Simulation summary

Ta2CoAl3 (R-3m), neutral Al-on-Ta antisite defect, 24-atom cell, chemical potentials of the pure elements; HSE06 (remark: doubtful: it includes the strain energy of another functional's geometry); defect formation energy 0.93 eV
Zr4N5 (I4/m), (100) slab, slab thickness = 7.2 Å; MS0; E_vac − E_F 1.92 eV
Sc3VRu4 (P4/mmm), La on the Sc site (14-fold site), 1 of 12 replaced; optB88-vdW (remark: doubtful: it includes the strain energy of another functional's geometry); energy of substitution 2.40 eV
LiO (lithium peroxide) (Pnma), (010) slab, slab thickness = 9.8 Å; PBEsol; E_vac − E_VBM 5.11 eV
Ta5Nb2MoC8 (C2/m), neutral Nb-on-Ta antisite defect (site 2 of 4), supercell of 32 atoms; PBEsol; density of states N(E) averaged over approximately E_F ± 0.4 eV 0.330 states/eV per atom
TiMoSe4, As on the Se site (next to 1 Mo and 2 Ti) in a sheet, dopant: As, 4.17%; HSE06; E_vac − E_F 5.64 eV
BeHgS2 (Pmn21), (010) slab, slab thickness = 7.6 Å; LDA (remark: doubtful: it includes the strain energy of another functional's geometry); surface energy γ 0.54 J/m²
FePt4Ni3 (I4/mmm); r2SCAN; lattice parameter a 3.840 angstrom; c 14.44 angstrom; ρ 15.79 g/cm^3; mean nearest-neighbour (NN) spacing 2.625 angstrom; minimum nearest-neighbour distance 2.622 angstrom